Computed values

reaction iPr-dad* → CH3CH(CH3)NCHCNCH(CH3)CH3* + H* on Co/Si-terminated CoSi(100), iPr-dad: 1,4-diisopropyl-1,4-diazabutadiene / harmonic transition-state theory on rev-vdW-DF2 (remark: this method missed its lab check on barriers) / log10(k1/s⁻¹), forward step, T = 200 °C: 9.8 / log10(k1/s⁻¹), forward step, T = 300 °C: 10.5 / log10(k1/s⁻¹), forward step, T = 400 °C: 11.0 / log₁₀(k_−1/s⁻¹), reverse step, per site with θ = 1 for each reacting adsorbate, T = 300 °C: 7.4 / log10 of the reactive sticking probability at 300 °C: 0.0